{"formula": "HfSnO4", "sg": "Cmmm", "case": "+1.6% biaxial strain in the (010) plane, other dimensions held", "xc": "PBEsol", "remark": "without LO-TO splitting", "ω_max(Γ) [1/cm]": 728}
{"formula": "Ag2NiMn3O8", "sg": "P6_3mc, hexagonal", "xc": "r2SCAN", "net spin moment [μ_B/atom]": 0.79}
{"formula": "ordered Hf0.5Ti0.5N", "sg": "C2/m, monoclinic", "case": "(001)-plane biaxial strain: +2.4%", "xc": "PW91", "electronic density of states near the Fermi level (within about 0.2 eV) [states/eV per atom]": 0.446}
{"formula": "ordered RbCl0.6Br0.4", "sg": "Immm, orthorhombic", "case": "(001)-plane biaxial strain: -0.5%", "xc": "PBEsol", "remark": "doubtful", "directionally averaged hole effective mass (harmonic mean) [m0]": 1.859}
{"formula": "Ga3AlO6", "sg": "Cm", "case": "+3.6% uniaxial strain along [100]", "xc": "PBEsol", "strain-induced change in total energy [meV/atom]": 6.082, "applied uniaxial stress (σ > 0 for tension) [GPa]": 5.592}
{"formula": "Th2CeO6", "sg": "Immm", "case": "-0.8% uniaxial strain along [001]", "xc": "MACE-MPA-0 (machine-learned potential)", "strain-induced change in total energy [meV/atom]": 0.550, "applied uniaxial stress (σ > 0 for tension) [GPa]": -1.542}
{"formula": "hexagonal diamond silicon", "sg": "P6_3/mmc, hexagonal", "case": "(10-10)-plane biaxial strain: -1%", "xc": "PBE", "strain-induced change in total energy [meV/atom]": 2.692, "average in-plane stress (tensile positive) [GPa]": -2.143}
{"formula": "VPd3Ni2SiGe2", "sg": "Pm, monoclinic", "case": "(001)-plane biaxial strain: +1.2%", "xc": "PBEsol", "atomic volume [Å^3/atom]": 13.6}